Q: What does DFT (r2SCAN) give for a Ga atom (with a share of the trapped electrons; neighbours O at 1.90 and 1.95 Å; H at 1.68 Å; nearest metal Ga at 2.47 Å; 1.2 Å from the defect) at an O vacancy with one H 2.4 Å away (charge -1; as H on metal; the missing O was bonded to 4 Ga; the metals nearest to the vacant site are Ga at 1.2 Å, Ga at 1.5 Å, Ga at 3.2 Å, Ga at 3.4 Å and Ga at 3.4 Å) in amorphous-phase Ga2O3 (remark: a learned potential made the glass; metals trap two of the electrons)?
A: The additional s electron count in the atom's sphere compared with its defect-free value is 0.17.

Q: What does DFT (r2SCAN) give for an In atom (with a share of the trapped electrons; neighbours O at 2.07, 2.12 and 2.21 Å; nearest metal Ga at 2.58 Å; 1.93 Å from the defect) at an O vacancy holding one H (charge -1; as H on metal; the missing O was bonded to 2 In and 2 Ga; nearest metals In at 1.9 Å, Ga at 1.9 Å, Ga at 2.1 Å, In at 2.6 Å and Ga at 3.5 Å) in amorphous oxide of In and Ga in the atomic ratio 2:1 (remark: a learned potential made the glass; metals trap two of the electrons, and in HSE06 such forms are almost never as stable as charge +1)?
A: The additional s electron count in the atom's sphere compared with its defect-free value is 0.17.

Task: estimate the DFT (r2SCAN) result for a Ga atom (with a share of the trapped electrons; neighbours O at 1.84, 1.87 and 1.88 Å; nearest metal In at 2.64 Å; 1.71 Å from the defect) at an O vacancy with one H 2.3 Å away (charge -1; as H on metal; the missing O was bonded to 1 In and 2 Ga; the metals nearest to the vacant site are Ga at 1.7 Å, In at 1.7 Å, Ga at 2.2 Å, Zn at 3.2 Å and In at 3.2 Å) in In-Ga-Zn oxide (amorphous, 2:1:1 metal atomic ratio) (remark: a learned potential made the glass; it may ionize in a larger cell; metals trap two of the electrons, and in HSE06 such forms are almost never as stable as charge +1).
Answer: additional s electron count in the atom's sphere compared with its defect-free value 0.06

Q: What does DFT (r2SCAN) give for a Zn atom (with a share of the trapped electrons; neighbours O at 1.98, 2.17 and 2.20 Å; nearest metal In at 2.58 Å; 1.57 Å from the defect) at an O vacancy with one H 3.0 Å away (charge -1; as H on metal; the missing O was bonded to 1 In, 1 Ga and 1 Zn; the metals nearest to the vacant site are Zn at 1.6 Å, In at 2.0 Å, Ga at 2.5 Å, Zn at 3.1 Å and Zn at 3.5 Å) in amorphous phase of InGaZnO4 (270 K/ps quench) (remark: a learned potential made the glass; it may ionize in a larger cell; metals trap two of the electrons, and in HSE06 such forms are almost never as stable as charge +1; includes a lasting rearrangement of the glass)?
A: The additional s electron count in the atom's sphere compared with its defect-free value is 0.10.

Task: estimate the DFT (r2SCAN) result for an In atom (with a share of the trapped electrons; neighbours O at 2.11, 2.17, 2.17 and 2.62 Å; nearest metal In at 2.78 Å; 3.29 Å from the defect) at interstitial H (charge -1; as a hydroxyl; nearest metals In at 2.7 Å, In at 2.7 Å, In at 2.9 Å, In at 3.3 Å and In at 3.3 Å) in amorphous In-Zn oxide (In:Zn = 5:1) (remark: a learned potential made the glass; metals trap two of the electrons, and in HSE06 such forms are almost never as stable as charge +1; includes a lasting rearrangement of the glass).
Answer: additional s electron count in the atom's sphere compared with its defect-free value 0.13

Q: What does DFT (r2SCAN) give for a Zn atom (with a share of the trapped electrons; neighbours O at 1.94, 2.04 and 2.21 Å; nearest metal Ga at 2.51 Å; 1.56 Å from the defect) at an O vacancy (charge 0; the missing O was bonded to 1 Ga and 3 Zn; nearest metals Zn at 1.6 Å, Ga at 1.7 Å, Zn at 2.3 Å, Zn at 2.5 Å and In at 3.2 Å) in amorphous In-Ga-Zn oxide (In:Ga:Zn = 3:2:1) (remark: a learned potential made the glass)?
A: The additional s electron count in the atom's sphere compared with its defect-free value is 0.10.

Q: What does DFT (r2SCAN) give for an In atom (with a share of the trapped electrons; neighbours O at 2.17, 2.18, 2.19 and 2.20 Å; nearest metal Ga at 2.63 Å; 1.56 Å from the defect) at an O vacancy (charge 0; the missing O was bonded to 1 In, 2 Ga and 1 Zn; nearest metals In at 1.6 Å, Ga at 1.7 Å, Ga at 2.3 Å, Zn at 2.8 Å and Ga at 3.4 Å) in amorphous In-Ga-Zn oxide (In:Ga:Zn = 2:3:1) (remark: a learned potential made the glass)?
A: The additional s electron count in the atom's sphere compared with its defect-free value is 0.13.

Q: What does DFT (r2SCAN) give for a Ga atom (with a share of the trapped electrons; neighbours O at 1.90, 1.90 and 2.05 Å; nearest metal Ga at 2.55 Å; 1.69 Å from the defect) at an O vacancy (charge 0; the missing O was bonded to 3 Ga; nearest metals Ga at 1.5 Å, Ga at 1.7 Å, Ga at 2.9 Å, Ga at 3.0 Å and Zn at 3.5 Å) in amorphous oxide of Ga and Zn in the atomic ratio 5:1 (remark: a learned potential made the glass)?
A: The additional s electron count in the atom's sphere compared with its defect-free value is 0.10.

Q: What does DFT (r2SCAN) give for an In atom (with a share of the trapped electrons; neighbours O at 2.15, 2.17, 2.24 and 2.49 Å; nearest metal Zn at 2.72 Å; 3.1 Å from the defect) at interstitial H (charge -1; as a hydroxyl; nearest metals Zn at 2.4 Å, Zn at 2.4 Å, In at 2.6 Å, In at 2.7 Å and Ga at 3.1 Å) in In-Ga-Zn oxide (amorphous, 5:1:6 metal atomic ratio) (remark: a learned potential made the glass; it may ionize in a larger cell; metals trap two of the electrons, and in HSE06 such forms are almost never as stable as charge +1)?
A: The additional s electron count in the atom's sphere compared with its defect-free value is 0.16.

Q: What does DFT (r2SCAN) give for a Zn atom (with a share of the trapped electrons; neighbours O at 2.01, 2.03 and 2.06 Å; nearest metal Zn at 2.40 Å; 1.91 Å from the defect) at an O vacancy holding one H (charge -1; as H on metal; the missing O was bonded to 1 In and 3 Zn; nearest metals Zn at 1.9 Å, Zn at 2.1 Å, In at 2.3 Å, Zn at 2.4 Å and Zn at 2.8 Å) in amorphous oxide of In and Zn in the atomic ratio 1:2 (remark: a learned potential made the glass; it may ionize in a larger cell; metals trap two of the electrons, and in HSE06 such forms are almost never as stable as charge +1)?
A: The additional s electron count in the atom's sphere compared with its defect-free value is 0.08.

Task: estimate the DFT (r2SCAN) result for a Zn atom (with a share of the trapped electrons; neighbours O at 1.98, 2.04 and 2.18 Å; nearest metal Ga at 2.61 Å; 1.67 Å from the defect) at an O vacancy (charge 0; the missing O was bonded to 1 Ga and 3 Zn; nearest metals Ga at 1.6 Å, Zn at 1.7 Å, Zn at 1.8 Å, Zn at 2.7 Å and Zn at 3.0 Å) in In-Ga-Zn oxide (amorphous, 1:3:6 metal atomic ratio) (remark: a learned potential made the glass).
Answer: additional s electron count in the atom's sphere compared with its defect-free value 0.06

Task: estimate the DFT (r2SCAN) result for an In atom (with a share of the trapped electrons; neighbours O at 2.15, 2.17, 2.20, 2.21 and 2.39 Å; nearest metal In at 2.87 Å; 6.51 Å from the defect) at interstitial H (charge -1; as a hydroxyl; nearest metals Ga at 2.4 Å, Ga at 2.4 Å, In at 3.0 Å, In at 3.0 Å and Zn at 3.3 Å) in In-Ga-Zn oxide (amorphous, 3:1:1 metal atomic ratio) (remark: a learned potential made the glass; metals trap two of the electrons, and in HSE06 such forms are almost never as stable as charge +1; includes a lasting rearrangement of the glass).
Answer: additional s electron count in the atom's sphere compared with its defect-free value 0.05

Task: estimate the DFT (r2SCAN) result for a Zn atom (with a share of the trapped electrons; neighbours O at 1.98, 2.05 and 2.12 Å; nearest metal Zn at 2.37 Å; 2.39 Å from the defect) at interstitial H (charge -1; as a hydroxyl; nearest metals Zn at 2.4 Å, Zn at 2.5 Å, Zn at 2.7 Å, Zn at 2.8 Å and Zn at 2.8 Å) in amorphous In-Zn oxide (In:Zn = 1:5) (remark: a learned potential made the glass; it may ionize in a larger cell; metals trap two of the electrons, and in HSE06 such forms are almost never as stable as charge +1).
Answer: additional s electron count in the atom's sphere compared with its defect-free value 0.08

Task: estimate the DFT (r2SCAN) result for a Zn atom (with a share of the trapped electrons; neighbours O at 1.94, 1.98 and 2.09 Å; nearest metal In at 2.59 Å; 1.91 Å from the defect) at an O vacancy (charge 0; the missing O was bonded to 2 In, 1 Ga and 1 Zn; nearest metals In at 1.8 Å, Zn at 1.9 Å, In at 2.3 Å, Zn at 3.2 Å and Ga at 3.2 Å) in In-Ga-Zn oxide (amorphous, 1:3:2 metal atomic ratio) (remark: a learned potential made the glass; includes a lasting rearrangement of the glass).
Answer: additional s electron count in the atom's sphere compared with its defect-free value 0.09

Q: What does DFT (r2SCAN) give for a Ga atom (with a share of the trapped electrons; neighbours O at 1.87, 1.88 and 1.98 Å; nearest metal In at 2.64 Å; 1.83 Å from the defect) at an O vacancy (charge 0; the missing O was bonded to 2 In, 1 Ga and 1 Zn; nearest metals In at 1.7 Å, Ga at 1.8 Å, In at 2.7 Å, Zn at 2.7 Å and Ga at 3.6 Å) in In-Ga-Zn oxide (amorphous, 3:1:2 metal atomic ratio) (remark: a learned potential made the glass)?
A: The additional s electron count in the atom's sphere compared with its defect-free value is 0.10.

Q: What does DFT (r2SCAN) give for a Zn atom (with a share of the trapped electrons; neighbours O at 1.99, 2.02 and 2.02 Å; nearest metal Ga at 2.62 Å; 1.97 Å from the defect) at an O vacancy with one H 2.2 Å away (charge -1; as H on metal; the missing O was bonded to 1 Ga and 3 Zn; the metals nearest to the vacant site are Ga at 1.5 Å, Zn at 1.7 Å, Zn at 1.8 Å, Zn at 2.0 Å and Ga at 3.3 Å) in amorphous Ga-Zn oxide (Ga:Zn = 1:1) (remark: a learned potential made the glass; metals trap two of the electrons)?
A: The additional s electron count in the atom's sphere compared with its defect-free value is 0.06.

Task: estimate the DFT (r2SCAN) result for an In atom (with a share of the trapped electrons; neighbours O at 2.07, 2.13, 2.15 and 2.45 Å; nearest metal In at 2.91 Å; 2.76 Å from the defect) at interstitial H (charge -1; as a hydroxyl; nearest metals Ga at 2.7 Å, Ga at 2.7 Å, In at 2.8 Å, In at 2.8 Å and Ga at 3.2 Å) in amorphous oxide of In and Ga in the atomic ratio 3:1 (remark: a learned potential made the glass; metals trap two of the electrons, and in HSE06 such forms are almost never as stable as charge +1; includes a lasting rearrangement of the glass).
Answer: additional s electron count in the atom's sphere compared with its defect-free value 0.07

Q: What does DFT (r2SCAN) give for an In atom (with a share of the trapped electrons; neighbours O at 2.12, 2.13, 2.16 and 2.47 Å; nearest metal In at 3.07 Å; 1.64 Å from the defect) at an O vacancy (charge 0; the missing O was bonded to 3 In; nearest metals In at 1.6 Å, In at 2.0 Å, In at 2.1 Å, Zn at 3.6 Å and Zn at 3.6 Å) in amorphous In-Zn oxide (In:Zn = 2:1) (remark: a learned potential made the glass)?
A: The additional s electron count in the atom's sphere compared with its defect-free value is 0.10.

Q: What does DFT (r2SCAN) give for a Ga atom (with a share of the trapped electrons; neighbours O at 1.86, 1.90 and 1.98 Å; nearest metal Ga at 2.48 Å; 3.52 Å from the defect) at interstitial H (charge -1; as a hydroxyl; nearest metals Ga at 2.4 Å, Ga at 2.5 Å, In at 2.6 Å, Ga at 3.0 Å and Ga at 3.1 Å) in amorphous In-Ga oxide (In:Ga = 1:5) (remark: a learned potential made the glass; metals trap two of the electrons, and in HSE06 such forms are almost never as stable as charge +1)?
A: The additional s electron count in the atom's sphere compared with its defect-free value is 0.08.

Q: What does DFT (r2SCAN) give for a Ga atom (with a share of the trapped electrons; neighbours O at 1.90, 1.94 and 2.16 Å; nearest metal Ga at 2.62 Å; 3.17 Å from the defect) at interstitial H (charge -1; as a hydroxyl; nearest metals Ga at 2.5 Å, In at 2.6 Å, Ga at 2.8 Å, In at 2.9 Å and Ga at 2.9 Å) in amorphous oxide of In and Ga in the atomic ratio 1:2 (remark: a learned potential made the glass; metals trap two of the electrons, and in HSE06 such forms are almost never as stable as charge +1; includes a lasting rearrangement of the glass)?
A: The additional s electron count in the atom's sphere compared with its defect-free value is 0.20.

Q: What does DFT (r2SCAN) give for an In atom (with a share of the trapped electrons; neighbours O at 2.23, 2.25, 2.32 and 2.40 Å; nearest metal Zn at 2.98 Å; 1.75 Å from the defect) at an O vacancy holding one H (charge -1; as H on metal; the missing O was bonded to 2 In and 2 Zn; nearest metals Zn at 1.5 Å, In at 1.7 Å, Zn at 2.1 Å, In at 2.5 Å and In at 3.5 Å) in In-Ga-Zn oxide (amorphous, 2:1:3 metal atomic ratio) (remark: a learned potential made the glass; it may ionize in a larger cell; metals trap two of the electrons, and in HSE06 such forms are almost never as stable as charge +1)?
A: The additional s electron count in the atom's sphere compared with its defect-free value is 0.23.

Task: estimate the DFT (r2SCAN) result for a Zn atom (with a share of the trapped electrons; neighbours O at 1.97, 2.09 and 2.10 Å; nearest metal Zn at 2.43 Å; 1.48 Å from the defect) at an O vacancy with one H 2.6 Å away (charge -1; as H on metal; the missing O was bonded to 4 Zn; the metals nearest to the vacant site are Zn at 1.5 Å, Zn at 1.6 Å, Zn at 1.8 Å, Zn at 2.1 Å and Zn at 3.5 Å) in amorphous oxide of Ga and Zn in the atomic ratio 1:2 (remark: a learned potential made the glass; metals trap two of the electrons, and in HSE06 such forms are almost never as stable as charge +1).
Answer: additional s electron count in the atom's sphere compared with its defect-free value 0.07